First-principles data

crystal	system	functional	remark	result
one oxygen atom introduced into the amorphous Ni60Nb40 structure	in one cell, at the highest saddle of the easiest endless path, with nearby atoms Nb 1.96, Ni 1.97, Nb 2.01, Ni 2.09, Nb 2.19 Å away, without zero-point energy	PBEsol on rescaled r2SCAN geometries	not checked against measurements; for H in metallic glasses such barriers are mostly above the measured ones; a learned potential made the glass	per-atom permeation barrier with respect to gaseous triplet O2 -1.72 eV; energy barrier to diffusion E_diff 1.87 eV
one oxygen atom introduced into the amorphous Mo36Si18N46 structure	in one cell, at the highest saddle of the easiest endless path, with nearby atoms Mo 1.91, Mo 1.98, Mo 2.03, Mo 2.04 Å away, without zero-point energy	PBEsol on rescaled r2SCAN geometries	not checked against measurements; the glass itself settled at a saddle, which makes this unsure; for H in metallic glasses such barriers are mostly above the measured ones; a learned potential made the glass	per-atom permeation barrier with respect to gaseous triplet O2 -0.19 eV
an extra S atom in amorphous MoN	in one cell, at the highest saddle of the easiest endless path, with nearby atoms N 1.64, Mo 2.30, Mo 2.42, Mo 2.44, Mo 2.71, Mo 2.72 Å away, without zero-point energy	PBEsol on rescaled r2SCAN geometries	not checked against measurements; an unconverged hop may be higher; for H in metallic glasses such barriers are mostly above the measured ones; a learned potential made the glass	per-atom permeation barrier with respect to gaseous triplet S2 2.24 eV
one carbon atom introduced into the amorphous Mo2C structure	mean over cells, without zero-point energy	DFT (r2SCAN)	not checked against measurements; exchange with the host's own atoms wasn't searched, and may be easier; for H in metallic glasses such barriers are mostly above the measured ones; a learned potential made the glass	E_a,perm per atom (diamond reference) 2.38 eV
an extra N atom in amorphous W64B20N16	mean over cells, without zero-point energy	PBEsol on rescaled r2SCAN geometries	not checked against measurements; a cell of the glass isn't fully settled; the settled glass's own saddles weren't calculated, which makes the barrier unsure; exchange with the host's own atoms wasn't searched, and may be easier; for H in metallic glasses such barriers are mostly above the measured ones; a learned potential made the glass	E_a,perm (per atom, vs. N2 gas) 1.00 eV
one sulfur atom introduced into the amorphous Ti42Si8N50 structure	in one cell, at the highest saddle of the easiest endless path, with nearby atoms Ti 2.15, Ti 2.33, Ti 2.52 Å away, without zero-point energy	RPBE on rescaled r2SCAN geometries	not checked against measurements; for H in metallic glasses such barriers are mostly above the measured ones; a learned potential made the glass	per-atom permeation barrier with respect to gaseous triplet S2 0.73 eV
an extra Cl atom in amorphous Ti35Al15N50	mean over cells, without zero-point energy	RPBE on rescaled r2SCAN geometries	not checked against measurements; the glass itself settled at a saddle, which makes this unsure; a cell of the glass isn't fully settled; the settled glass's own saddles weren't calculated, which makes the barrier unsure; one hop may have a higher saddle; an unconverged hop may be higher; leaves out a cell with no converged saddle; for H in metallic glasses such barriers are mostly above the measured ones; a learned potential made the glass	E_a,perm (per atom, vs. Cl2 gas) 2.19 eV
one sulfur atom introduced into the amorphous Ta36Si14N50 structure	mean over cells, without zero-point energy	DFT (r2SCAN)	not checked against measurements; a cell of the glass isn't fully settled; the settled glass's own saddles weren't calculated, which makes the barrier unsure; leaves out a cell with no converged saddle; for H in metallic glasses such barriers are mostly above the measured ones; a learned potential made the glass	per-atom permeation barrier with respect to gaseous triplet S2 2.45 eV
one argon atom introduced into the amorphous WSi2 structure	in one cell, at the highest saddle of the easiest endless path, with nearby atoms W 2.59, Si 2.61, Si 2.62, Si 2.65, Si 2.70, W 3.21, W 3.32 Å away, without zero-point energy	PBEsol on rescaled r2SCAN geometries	not checked against measurements; for H in metallic glasses such barriers are mostly above the measured ones; a learned potential made the glass	permeation barrier per Ar atom with respect to Ar gas 8.44 eV
one bromine atom introduced into the amorphous TiSi structure	in one cell, at the highest saddle of the easiest endless path, with nearby atoms Ti 2.43, Si 2.53, Ti 2.64, Si 2.68, Ti 2.79, Ti 2.80, Ti 2.82 Å away, without zero-point energy	RPBE on rescaled r2SCAN geometries	not checked against measurements; for H in metallic glasses such barriers are mostly above the measured ones; a learned potential made the glass	E_a,perm (per atom, vs. Br2 gas) 3.58 eV
one chlorine atom introduced into the amorphous Mo2C structure	mean over cells, without zero-point energy	DFT (r2SCAN)	not checked against measurements; an unconverged hop may be higher; for H in metallic glasses such barriers are mostly above the measured ones; a learned potential made the glass	E_a,perm (per atom, vs. Cl2 gas) 4.33 eV
one chlorine atom introduced into the amorphous Ta4N structure	in one cell, at the highest saddle of the easiest endless path, with nearby atoms Ta 2.47, Ta 2.47, Ta 2.49, Ta 2.51, Ta 2.62, Ta 2.98 Å away, without zero-point energy	RPBE on rescaled r2SCAN geometries	not checked against measurements; for H in metallic glasses such barriers are mostly above the measured ones; a learned potential made the glass	E_a,perm (per atom, vs. Cl2 gas) 2.59 eV
an extra O atom in amorphous Hf41Si11N48	in one cell, at the highest saddle of the easiest endless path, with nearby atoms Si 1.69, Si 1.73, Hf 2.34 Å away, without zero-point energy	RPBE on rescaled r2SCAN geometries	not checked against measurements; for H in metallic glasses such barriers are mostly above the measured ones; a learned potential made the glass	per-atom permeation barrier with respect to gaseous triplet O2 -2.19 eV; energy barrier to diffusion E_diff 2.93 eV
one oxygen atom introduced into the amorphous Pd80Si20 structure	in one cell, at the highest saddle of the easiest endless path, with nearby atoms Pd 2.13, Pd 2.15, Pd 2.24, Pd 2.24, Pd 2.61, Pd 2.64 Å away, without zero-point energy	PBEsol on rescaled r2SCAN geometries	not checked against measurements; for H in metallic glasses such barriers are mostly above the measured ones; a learned potential made the glass	per-atom permeation barrier with respect to gaseous triplet O2 0.66 eV; energy barrier to diffusion E_diff 1.28 eV
one oxygen atom introduced into the amorphous W50Si20N30 structure	mean over cells, without zero-point energy	RPBE on rescaled r2SCAN geometries	not checked against measurements; an unconverged hop may be higher; for H in metallic glasses such barriers are mostly above the measured ones; a learned potential made the glass	per-atom permeation barrier with respect to gaseous triplet O2 -0.20 eV; energy barrier to diffusion E_diff 2.42 eV
one boron atom introduced into the amorphous Ti60Ni40 structure	in one cell, at the highest saddle of the easiest endless path, with nearby atoms Ni 1.88, Ni 1.93, Ti 2.17, Ti 2.23, Ti 2.25, Ti 2.41 Å away, without zero-point energy	PBEsol on rescaled r2SCAN geometries	not checked against measurements; the chain of hops may not join up in DFT; a learned potential made the glass	permeation activation energy per atom, from α-rhombohedral B 0.37 eV